Calculated properties

Ti₅ZrN₆ (#12) | HSE06 | calculated band gap 0.00 eV
Be₂PbRb₂F₈ (#166) | HSE06 | calculated band gap 7.17 eV
Ce3Pr4PmN8 (R-3m) | HSE06 (remark: 4f levels left out) | calculated band gap 0.00 eV
RhPd₂Te₂ (#72) | HSE06 | calculated band gap 0.00 eV
NbV2Rh (Ama2) | r²SCAN | calculated band gap 0.00 eV
YSeO₄F (#12) | HSE06 | calculated band gap 6.42 eV
Mo4O11 (Pc) | HSE06 | calculated band gap 0.67 eV
C₁₂H₁₃CuN₃O₈ (#2) | r2SCAN+rVV10 | calculated band gap 1.91 eV
Sr₃IBr₅ (#65) | r2SCAN+rVV10 | calculated band gap 4.64 eV
Ba3ZnNb2O9 (P-3m1) | r²SCAN | calculated band gap 3.36 eV
WTl₄F₇ (#12) | r2SCAN+U | calculated band gap 2.13 eV
C₁₄H₁₄O₃ (#4) | HSE06 | calculated band gap 3.81 eV